According to DFT (r2SCAN), V6FePt (Pm-3, no. 200) has a formation energy of -0.3 eV/atom. At the r2SCAN+rVV10 level, BaAu2Br8 (I422, no. 97) shows a formation energy of -0.8 eV/atom.